amorphous form of InGaZnO4, O atom (bonded to 2 In, 1 Ga and 1 Zn; 3.23 Å from the defect) at an O vacancy holding two H (charge +2; as one H on metal and a hydroxyl; the missing O was bonded to 1 In and 2 Ga; nearest metals Ga at 1.9 Å, Ga at 2.1 Å, In at 2.3 Å, Zn at 2.9 Å and Zn at 3.1 Å) by DFT-r2SCAN (remark: not checked against measurements; a learned potential made the glass; includes a lasting rearrangement of the glass; without the cell's charged background, about 0.2 eV higher per unit of positive charge; with the core hole its sign may differ) → O 1s binding energy shift without final-state effects, relative to the O average in the defect-free film -0.41 eV, ΔEB(O 1s, initial state) with respect to the same site in the defect-free cell -0.12 eV